Calculated properties

| compound | space group | system | functional | remark | isotropic ¹¹B hyperfine coupling a [MHz] | axial ¹¹B hyperfine coupling b (A∥ = a + 2b) [MHz] |
|---|---|---|---|---|---|---|
| h-BN | P63/mmc | B on N's site next to a vacancy of N, at the measured lattice, charge 0, spin 1/2, about Cs symmetry, nucleus: B with 2 N at 1.43 to 1.44 Å and 1 B at 1.58 Å, 1.58 Å from the atom with the most spin | hybrid DFT (HSE06) | in a test radical the isotropic part was over 25% off the all-electron value | -15.2 | 2.50 |